Compound; Space group; Functional; Result
Hf4RhGa; I422; r2SCAN; "colour CIELAB (L*) 79; colour CIELAB (a*) 4; colour CIELAB (b*) 7; colour CIELAB (C*) 8"
NaCuScTe3; #11; r2SCAN+rVV10; "absorption of a small sphere in water (400 to 700 nm) 14 μm²/μm³; absorption of a small sphere in water (700 to 1350 nm) 12 μm²/μm³"
LaCuAuGa2; #44; r2SCAN; "nearest neighbours (Cu–Ga) 2.38 Å; nearest neighbours (Cu–Au) 2.58 Å; nearest neighbours (La–Ga) 3.30 Å"
YNi4Ga2Al; #166; r2SCAN; "shear modulus 58.7 GPa; Young's modulus 153 GPa; Poisson ratio 0.30; density 7.16 g/cm³; hydrostatic bulk modulus 125 GPa; universal anisotropy index 0.37"
Fe2TaIn; #225; r2SCAN; "interband ε2 (3 eV) 23; interband ε2 (5 eV) 8.8"
Zr5Co2Bi2; Cmce; r2SCAN; "largest spin moment within a sphere 0.63 μB; best other order less best altermagnet -0.1 meV per magnetic atom"
C12H15N3S2; Cc; r2SCAN+rVV10; volume 9.6 Å³/atom
Ba2AuGa7; #99; r2SCAN; "absorption of a small sphere in water (400 to 700 nm) 14 μm²/μm³; absorption of a small sphere in water (700 to 1350 nm) 5.6 μm²/μm³"
Sc3CoNi8; #160; r2SCAN; volume 12.8 Å³/atom
Cs2Rb2PtO4; #12; r2SCAN shifted to the HSE06 gap; "theoretical onset above band gap 0.02 eV; onset of direct absorption at 10 per μm 1.77 eV; direct absorption at 589 nm 1.3 per μm; efficiency of an ideal solar cell 0.5 μm thick by direct absorption 26.7 %"
Ni7ZnAs2; #139; r2SCAN; "shear modulus 61.1 GPa; Young's modulus 164 GPa; Poisson ratio 0.35; density 8.46 g/cm³; hydrostatic bulk modulus 178 GPa; universal anisotropy index 1.2"
Cs2NiMnBr6; #166; r2SCAN+U+rVV10; net magnetic moment 0.30 μB/atom
Na3Y3NpS8; #166; r2SCAN; "electrons per atom (filled shells, Y 4d) 1.7; electrons per atom (filled shells, Np 6d) 2.3; electrons per atom (filled shells, Np 5f) 3.9; band centre from the valence band top (filled shells, Np 5f) -0.48 eV; electrons per atom (filled shells, S 3p) 4.8; band centre from the valence band top (filled shells, S 3p) -1.93 eV"
MnRh2Ir8; #12; r2SCAN; states at the Fermi level 0.92 per eV per atom
Mn3Cr3Sn2O16; #8; HSE06; "sizes of the largest moments within atomic spheres (Mn) 2.67 μB; sizes of the largest moments within atomic spheres (Cr) 1.73 μB"
CsCu2F4; C2/c; r2SCAN+U; "electrons per atom (filled shells, Cs 5p) 6.0; band centre from the valence band top (filled shells, Cs 5p) -7.94 eV; electrons per atom (filled shells, Cu 3d) 9.5; band centre from the valence band top (filled shells, Cu 3d) -3.13 eV; electrons per atom (filled shells, F 2p) 5.7; band centre from the valence band top (filled shells, F 2p) -5.14 eV"
CaMg2Ti2O7; Cmc21; r2SCAN with spin–orbit coupling; "valence spin splitting 13 meV; conduction spin splitting 0.00 meV"
C5H3Cl2NS5; #2; r2SCAN+rVV10; "mean Bader charge (C) 0.25 e; mean Bader charge (H) 0.08 e; mean Bader charge (N) -1.29 e; mean Bader charge (S) 0.04 e; mean Bader charge (Cl) -0.18 e"
Ce2Zn17; #194; r2SCAN; "mean Bader charge (Ce) 1.37 e; mean Bader charge (Zn) -0.16 e"
Nb2RhPt6; #12; r2SCAN; "reflectance (450 nm) 63 %; reflectance (550 nm) 58 %; reflectance (633 nm) 60 %; reflectance (650 nm) 61 %"
AgZnF3; #167; r2SCAN; "mean Bader basin volume (Ag) 18.1 Å³; mean Bader basin volume (Zn) 8.2 Å³; mean Bader basin volume (F) 11.9 Å³"
Ba3YIr2O9; #164; r2SCAN; "resistivity times mean free path along worst axis 114 ×10⁻¹⁶ Ω m²; spin polarisation of current -100 %"
Zr4GaC2; #63; r2SCAN; "plasma frequency 3.36 eV; rms Fermi velocity 3.93 ×10⁵ m/s; resistivity times mean free path 17.9 ×10⁻¹⁶ Ω m²; lowest plasma frequency 2.48 eV; highest plasma frequency 4.35 eV; resistivity times mean free path along best axis 11.3 ×10⁻¹⁶ Ω m²"
CaLaIr4; F-43m; r2SCAN; states at the Fermi level 1.06 per eV per atom